Calculated properties

nitrogen incorporated in place of oxygen in the amorphous InGaZnO4 network, O site originally coordinated by Ga (1.89 Å), two Zn (2.07 and 2.15 Å) and In (2.13 Å) / HISS (remark: a learned potential made the glass; not checked against measurements, and a related check on crystals missed; a single hole may be bound too weakly; one site in one model) / transition level below conduction band (+1/0): 1.13 eV / transition level below conduction band (0/-1): 0.93 eV / transition level above valence band (+1/0): 2.30 eV / transition level above valence band (0/-1): 2.50 eV